- ruthenium metal (No. 194), (0001) cleavage through a layer of substitutional Cd on Ru sites, 3.95 Cd atoms/nm² (1 per 4 primitive surface cells), charge-neutral supercell, cleaved between atomic layers 2.13 Å apart: RPBE on rescaled r2SCAN geometries (remark: the same calculation in r2SCAN missed its lab check; may be of another magnetic state) change in the relaxed work of separation per Cd atom (its segregation energy from the crystal to the new surface, negative if it embrittles) -2.30 eV, relative change in the relaxed work of separation (from the pure crystal's) -29.3 %